With r²SCAN, we obtain for Sb at the Y position (Sb$_{\mathrm{Y}}$) in cubic yttrium oxide (defect charge -2, Y site with CN = 6, host d(Y–O) = 2.25–2.33 Å) a Bader charge of one Y atom 4.2 Å from the defect center of 2.20 e and a Bader charge of one Y atom 4.6 Å from the defect center of 2.19 e.